DFT results

According to PET-OMat-S (machine-learned potential), PdSe [No. 194] (remark: doubtful: it includes the strain energy of another functional's geometry) has a ΔE relative to R3̄m of -50.73 meV/atom. At the LDA level, 2H-TaS₂ (remark: doubtful: it includes the strain energy of another functional's geometry) shows a ΔE relative to R3̄m of -23.61 meV/atom. According to rev-vdW-DF2, TiSe₂ [No. 194] has a ΔE relative to R3̄m of 122.6 meV/atom. At the MS2 level, CoCl₂ [No. 164] (remark: doubtful: it includes the strain energy of another functional's geometry) shows a ΔE relative to R3̄m of 0.56 meV/atom. At the LDA level, CdI2-type NiTe₂ (remark: doubtful: it includes the strain energy of another functional's geometry) shows a ΔE relative to R3̄m of -70.45 meV/atom. At the LDA level, VO [No. 186] (remark: doubtful: it includes the strain energy of another functional's geometry) shows a ΔE relative to R3̄m of 4.60 meV/atom. According to rVV10, LaY₄ [No. 87] (remark: doubtful: it includes the strain energy of another functional's geometry) has a ΔE relative to R3̄m of 8.10 meV/atom. According to LAK, Hf [No. 225] (remark: doubtful: it includes the strain energy of another functional's geometry) has a ΔE relative to R3̄m of 63.52 meV/atom.